Within r²SCAN+rVV10, hexagonal WB$_2$ (0001) grown on pyrite-type RuTe$_2$ (111) (remark: this method failed a lab check: work of separation) is found to have a work of separation of 3.02 J/m².